DFT results

amorphous HfO2 with 6.7 OH/nm², reaction O-H* + MoO2Cl2 → O-MoO2Cl* + HCl at a full inhibitor layer of bis(dimethylamino)dimethylsilane (bound by SiMe2(NMe2)2 + H* → SiC4H12N* + C2H7N; 1.7 per nm²), less one molecule per cell,, 1.19 nm² cell by optB88-vdW//r2SCAN+rVV10 (remark: not checked against measurements; one patch of a glass that a learned potential made) -> reaction energy with the products still adsorbed, referenced to the separated reactants -1.14 eV, overall energy change of reaction from isolated reactants to isolated products -0.57 eV